DFT results

tetragonal AlCd₂AgS₄ [I4̄2m], (100) face, 5.7 Å thin film; HSE06; electron affinity χ: 4.33 eV
rhombohedral Sn₂Ge₃SeTe₄ [R3m], (112̄0) face, 6.4 Å thin film; rev-vdW-DF2; electron affinity χ: 4.36 eV
monoclinic Y₂O₃, (001) face, 22.5 Å thin film; r2SCAN; electron affinity χ: 1.27 eV [experiment: Y2O3 (Ia-3): electron affinity = 1.84 eV]
Ag2HgSiSe3Te [Cm], (010) surface, 4.2 Å film; vdW-DF2; electron affinity χ: 3.96 eV
monoclinic AuLiS₂ [C2/m], (100) face, 10.1 Å thin film; HSE06; electron affinity χ: 5.14 eV
Al₂SrTe₄, (100) slab, thickness t ≈ 12 Å (ordered-cell indices), S substitution at the outermost Te sites; WC; electron affinity χ: 3.04 eV
rhombohedral Sn₂HfS₃Se₃ [R3], isolated sheet, thickness of 2 layers; r2SCAN+D3(BJ)-ATM (remark: doubtful); electron affinity χ: 5.59 eV
tetragonal In₂TeS₄ [I4/m], (100) face, 14.5 Å thin film; HLE17; electron affinity χ: 5.67 eV
rhombohedral BeK₂Rb₂As₂ [R3̄m], (112̄0) face, 5.7 Å thin film; HSE06; electron affinity χ: 1.23 eV
monoclinic Sn₆S₂SeTe₃ [C2/m], (010) face, 12.9 Å thin film; BEEF-vdW; electron affinity χ: 3.98 eV
orthorhombic Cu₂O₃ [Fdd2], (010) face, 5.9 Å thin film; r2SCAN+D3(BJ); electron affinity χ: 6.75 eV
tetragonal BiAgRb₂Cl₆ [I4/m], (100) face, 11.0 Å thin film; PBEsol; electron affinity χ: 3.96 eV
orthorhombic BaO₃ [Aea2], (010) face, 7.1 Å thin film; HSE06; electron affinity χ: 0.92 eV
orthorhombic IrSrO₃, (001) face, 11.0 Å thin film; r2SCAN; electron affinity χ: 5.02 eV
monoclinic PtNi₂F₈ [C2/m], (100) face, 9.2 Å thin film; HSE06 (remark: not the ground state); electron affinity χ: 4.74 eV
orthorhombic ZnCd₄S₅ [Imm2], (100) face, 4.0 Å thin film; SG4; electron affinity χ: 3.61 eV
Hf₅S₈Se₂, isolated sheet; HSE12s; electron affinity χ: 4.93 eV
MgBe2P2 [P-3m1], (11-20) surface, 9.1 Å film; HSEsol; electron affinity χ: 3.77 eV
Ba2AuN [R-3m], (11-20) surface, 6.0 Å film; WC; electron affinity χ: 1.97 eV
ScInAl2N4 [P3m1], (11-20) surface, 5.0 Å film; r2SCAN; electron affinity χ: 3.40 eV
Cd5S2Se2Te [Cm], (010) surface, 8.6 Å film; HISS; electron affinity χ: 3.87 eV
LaCN2F [P21/m], (110) surface, 6.3 Å film; r2SCAN+rVV10 (remark: doubtful: the cells may differ in a second way, such as a distortion that only some of them made, so their differences needn't come from the stated change); electron affinity χ: 1.72 eV
triclinic Hg₂CdSeO₆ [P1̄], (001) face, 13.9 Å thin film; r2SCAN+rVV10; electron affinity χ: 5.87 eV
monoclinic Zn₅SSe₂Te₂ [Cm], (010) face, 6.1 Å thin film; HSE06; electron affinity χ: 3.27 eV
monoclinic Pt₂SnTiSe₈ [Cm], isolated sheet, 1 layer thick; HSE06+D3; electron affinity χ: 4.54 eV
rhombohedral TmRbO₂ [R3̄m], (112̄0) face, 3.4 Å thin film; HSE06 (remark: doubtful); electron affinity χ: 1.22 eV
orthorhombic SnSi₃ [Imm2], (010) face, slab thickness 19.8 Å, H-passivated; r2SCAN+rVV10; electron affinity χ: 3.96 eV
rhombohedral ZnHg₃Se₂Te₂ [R3m], (112̄0) face, 4.4 Å thin film; GAM; electron affinity χ: 3.77 eV
rhombohedral CdMg₄Te₅ [R3m], (112̄0) face, 9.1 Å thin film; HSE06; electron affinity χ: 3.18 eV
orthorhombic InLiS₂, (100) face, 6.9 Å thin film; HSE06; electron affinity χ: 3.76 eV
tetragonal SnPb₄Se₂Te₃ [I4mm], (100) face, 4.4 Å thin film; WC; electron affinity χ: 3.40 eV
orthorhombic CrBaO₄ [Pnma], (100) face, 9.0 Å thin film; HSEsol; electron affinity χ: 2.72 eV